First-principles data

the reaction SiHCH3* → SiCH3* + H* on Si/Ti-terminated C54-TiSi2(131) (axes a < b < c) | harmonic transition-state theory on RPBE//rev-vdW-DF2 | log10 kf(200 °C) in s⁻¹ 10.3 | log10 kf(300 °C) in s⁻¹ 10.9 | log10 kf(400 °C) in s⁻¹ 11.3 | lg(k_rev/s⁻¹) at 300 °C, site-normalised, unit coverages 11.1
Co(CO)₄ adsorbed on (110)-oriented, Al/Co-terminated CoAl after prior adsorption of 4.4 CO per nm², 0.91 nm² cell | r2SCAN+rVV10//rev-vdW-DF2 (remark: the same calculation in rev-vdW-DF2 missed its lab check on clean surfaces; an adsorbed state may be short-lived; it may split as it lands; the slab's lower magnetic state isn't used) | ΔE_ads (negative for stable adsorption) -3.85 eV | adsorption energy difference from the bare surface (positive if weaker) 0.22 eV
a shorted capacitor of wurtzite Al0.67Sc0.33N (0001) between Ti-ended TiN(111) electrodes, 8 cation planes thick, ordered alloy with zigzag chains of the rarer cation, rock-salt TiN strained to fit the film, single domain, with 1/3 O added for each outermost cation at its top interface, polarized away from the top interface | r2SCAN+rVV10 (remark: not checked against measurements) | bulk value of the average out-of-plane cation–anion polar shift 0.50 Å
zinc-blende SiGe in F-43m, Mn on Si's site, an ordered alloy, charge -1, spin 2, about Cs symmetry, nucleus: Si with 4 Ge at 2.36 to 2.41 Å, 3.99 Å from the atom with the most spin, mean of 2 alike | DD-PBE0 on HSE06 geometries (remark: may be spin-contaminated; the isotropic part lacks core polarization) | isotropic ²⁹Si hyperfine parameter A_iso -6.39 MHz | ²⁹Si anisotropic hyperfine parameter b (with A∥ = a + 2b) -0.61 MHz
C/1H-WSe₂ (one C atom, pristine free-standing monolayer) | rev-vdW-DF2 on r2SCAN+rVV10 geometries (remark: barely checked against measurements; a lower state that displaces an atom of the sheet isn't counted) | E_ads at the preferred site (vs. isolated atom, > 0 if bound) 4.36 eV
Si(100)-(2×1), with one NH2 and one H on each dimer, and every NH2 on the same side of the row, O atom (in CH2O2; bonded to H and C) of reacted HCOOH (inserted into a surface Si-Si bond), coverage 0.85 per nm² | HSE06 ΔSCF on r2SCAN+rVV10 geometries (remark: not checked against measurements; other products may be lower) | XPS chemical shift of O 1s vs. O bonded to H and C in the free HCOOH molecule -3.94 eV
amorphous GeSe2, reaction Se-Se + CH3OH → Se-OCH3 + H-Se of one molecule with one Se-Se bond, at one 2.34 Å bond picked as typical, with the attacked Se bonded to 1 Se and 1 Ge, and the leaving Se to 1 Se and 1 Ge at an angle of 98° to the bond, with the molecule beside it, before it reacts | r2SCAN+rVV10 (remark: a learned potential made the glass) | net atomic charge on the attacked Se (Bader) -0.22 e | Bader charge of the leaving selenium -0.19 e | net atomic charge of the molecule's O from Bader analysis -1.19 e | QTAIM charge of the transferred H atom 0.60 e
a-InGaZnO (In:Ga:Zn = 1:4:1), H atom (neighbours Ga at 1.66 Å (which has 4 O), Zn at 1.91 Å (5 O); nearest O at 2.47 and 2.56 Å) at interstitial H (charge -1; as H on metal; nearest metals Ga at 1.7 Å, Zn at 1.9 Å, Ga at 2.5 Å, Ga at 2.6 Å and Ga at 3.2 Å) | r2SCAN (remark: such values missed their lab check, which had only other elements; a learned potential made the glass; usually not the lowest form at this charge) | ²H QCC (C_Q) 0.056 MHz | quadrupolar asymmetry parameter ηQ 0.07
bare 4H-SiC(11-20), C atom (in C2H5Zn; bonded to 2 H, C and Zn, and to Si of the surface) of reacted ZnEt2 (split into C2H5Zn (on C and Si) and C2H5 (on Si)), coverage 0.93 per nm² | HSE06 ΔSCF on r2SCAN+rVV10 geometries (remark: not checked against measurements; other products may be lower) | C 1s chemical shift relative to C bonded to 2 H, C and Zn in gas-phase Zn(C2H5)2 0.54 eV
hydroxylated wurtzite ZnO(0001) surface with 5.6 OH per nm² in bridge sites, surface Zn atom (bonded to 4 O; 1.3 Å below the adsorbate-free surface's top heavy atom; one of 2 alike) beside intact adsorbed H2O2, coverage 0.92 per nm² | PBEsol ΔSCF on r2SCAN+rVV10 geometries (remark: the slab has an unscreened polarization field; the slab's own field lowers the top's lines by roughly 0.2 eV against the substrate's; at best metastable, as a reacted form is lower; a bond of the surface opens) | ΔBE(Zn 2p3/2) vs. the substrate peak 0.54 eV
V₂AlC in P6₃/mmc, interstitial B diffusion, in the fastest direction, within the (001) plane, under 1 bar each of B2H6 and H2, as if the solution stayed dilute and no compound formed | r2SCAN+rVV10 + harmonic transition-state theory on rescaled r2SCAN geometries and vibrations (remark: not checked against measurements) | log10 permeability in atoms/(m·s) at 100 °C -5.6 | log10 permeability in atoms/(m·s) at 400 °C 9.1 | log10 permeability in atoms/(m·s) at 800 °C 16.0
HfB₂ in P6/mmm, vacancy-mediated migration of Ca, on Hf's site, paired with a vacancy of Hf, rich limits set by the pure elements or spontaneous vacancies, ignoring other compounds | r2SCAN (remark: this method missed its lab check; may not be converged with the cell's size; diffusion in real samples may be far faster) | Hf-rich activation energy for diffusion via equilibrium vacancies 11.28 eV | B-rich activation energy for diffusion via equilibrium vacancies 8.07 eV
rhombohedral YOF, Ar interstitial defect, in the growth that favours it most, with chemical potentials relative to the elements of 0 eV for Ar | r2SCAN with HSE06 band edges (remark: a lower state may be missing; not converged with the cell's size; not checked against measurements) | charge-state -1 formation energy (EF at the VB maximum) 11.07 eV
Si at the Σ13 (510)[001] symmetric tilt grain boundary in fcc Cu, 1.02 solute atoms per nm² | r2SCAN (remark: this method missed its lab check) | segregation energy at the most stable site, relative to the most stable site in bulk Cu (negative = bound) -0.34 eV
hydroxylated monoclinic ZrO₂(-111) slab carrying 4.5 bridging OH groups per square nanometer, band of the bend of OH bonded to Hf and Zr (mixed with the Hf-O stretch of O bonded to Hf and Zr; bend of OH bonded to Zr; the 2nd highest in wavenumber of 3 such; one mode per cell) at the reacting site after the step O-HfCl3* + H2O → O-HfCl2(OH)* + HCl (earlier: HfCl4 binds at O-H and loses Cl as HCl), 1.3 nm² cell | PBEsol (remark: not checked against measurements; the product may have lower forms) | surface-normal component of the infrared intensity per cell 130 km/mol
Ni3Al in Pm-3m, He trapped at a vacancy of Al | r2SCAN+rVV10 on rescaled r2SCAN geometries (remark: not checked against measurements; run without spin, though r2SCAN would give the crystal moments) | log₁₀ cv for 50% He trapping at 100 °C (cv in vacancies per host atom) -37.3 | log₁₀ cv for 50% He trapping at 400 °C (cv in vacancies per host atom) -20.7 | log₁₀ cv for 50% He trapping at 800 °C (cv in vacancies per host atom) -13.0
amorphous In-Zn oxide (In:Zn = 1:3), O atom (of a hydroxyl; neighbours Zn at 2.06 Å (which has 4 O), Zn at 2.07 Å (4 O), Zn at 2.12 Å (4 O); H at 0.972 Å; 0.97 Å from the defect) at interstitial H (charge +1; as a hydroxyl; nearest metals Zn at 2.3 Å, Zn at 2.4 Å, Zn at 2.5 Å, Zn at 2.8 Å and In at 3.3 Å), 1 eV broadening, energy scale calibrated to ZnO's measured peak | r2SCAN with a full core hole (remark: not checked against measurements; a learned potential made the glass; includes a lasting rearrangement of the glass) | O K-edge XAS peak cross-section (1st of 3 peaks) 1.30 Mb | O K-edge XANES peak height (absolute cross section, 2nd of 3 peaks) 1.30 Mb | O K-edge XANES intensity at the top of peak 3 of 3 (as a cross section) 0.42 Mb
an SnS-type monolayer of Si2SSe (Si and S above, Si and Se below), relaxed from a polar start | r2SCAN+rVV10 (remark: not checked against measurements; another form is lower than the polar one) | lattice parameter in the armchair direction 4.786 Å | zigzag-direction cell parameter 3.438 Å | thickness t between the top and bottom planes of atoms 2.52 Å | cation off-centering along the armchair direction 0.799 Å | change in electrostatic potential from the vacuum below to the vacuum above -0.038 V
gas-phase abstraction step Al(CH₃CH(CH₃)O)(CH₃)₂ + O → Al(CH₃C(CH₃)O)(CH₃)₂ + OH | ωB97M-V//ωB97X-D3(BJ) (remark: this method missed its lab check on activation energies; the saddle lies below the separated products) | transition-state enthalpy relative to the separated reactants at 298 K for the triplet pathway -124.6 kJ mol⁻¹
Si2N2O in Cmc21, B on Si's site next to B on Si's site, charge -1, spin 1/2, about C1 symmetry | HSE06 | total net spin on boron atoms -0.02 electrons | total net spin on nitrogen atoms 0.94 electrons | total net spin on oxygen atoms 0.07 electrons | total net spin on silicon atoms 0.01 electrons
diamond-cubic Ge in Fd-3m, substitutional Hg impurity, at the measured lattice, charge 0, spin 1, about C3v symmetry, nucleus: Ge with 4 Ge at 2.43 to 2.46 Å, 3.99 Å from the atom with the most spin, mean of 3 alike | PBEsol on HSE06 geometries (remark: the ground state is unsure; probably depends on the cell's size; sensitive to the k-mesh) | N↑ − N↓ in the atom's Voronoi cell 0.016 electrons
a-SiO₂/a-InGaZnO₄ stack (model 2), O atom (bonded to 1 H at 0.97 Å, 1 Si at 1.70 Å and 1 In at 2.23 Å; bonded to the added H; 0.6 Å into the amorphous SiO2 from the interface) at N on O's site with added H (charge +6; 0.2 Å into the amorphous InGaZnO4 from the interface) in a stack | PBEsol ΔSCF on HSE06 geometries (remark: atoms' shifts narrowly missed their lab check; one small model of the interface; includes a wider rearrangement of the stack; an unsure alignment; includes this model's interface dipole) | ΔBE(O 1s) vs. the interior mean of defect-free amorphous InGaZnO₄ 3.85 eV | initial-state (IS) core-level shift ΔEIS of O 1s, with the mean binding energy inside the defect-free amorphous InGaZnO₄ taken as zero 2.35 eV | final-state contribution to the O 1s core-level shift relative to the mean line inside defect-free amorphous InGaZnO₄ 1.50 eV
third intermediate in the aqueous cleavage of the Si-O bond of SiF3-OAl(OH)3⁻ (a cluster model of a silicate of Al) by HF2⁻, 3 further explicit waters, etchant at 1 mol/L, associative path; at this point: adduct | B3LYP-D4/C-PCM (remark: continuum solvation is poor at so high a charge) | Si–O_LG distance (LG: leaving group) 1.880 Å
molecular H₂ trapped interstitially in an amorphous In/Ga/Zn oxide, In:Ga:Zn = 5:1:3, mean over sites beside voids | r2SCAN + transition-state theory (remark: a learned potential made the glass; not checked against measurements) | lg of the lowest-barrier H₂ hop rate in s⁻¹ at 100 °C and charge 0 -2.7 | lg of the lowest-barrier H₂ hop rate in s⁻¹ at 250 °C and charge 0 1.6 | lg of the lowest-barrier H₂ hop rate in s⁻¹ at 400 °C and charge 0 4.0